First-principles data

indium aluminum arsenide InAl₃As₄ (space group P-43m, cubic), Y at the In position, ordered alloy
functional: r²SCAN
Y–As nearest-neighbour bond length for charge 0: 2.74 Å
displacement of Y from the lattice site in charge state 0: 0.02 Å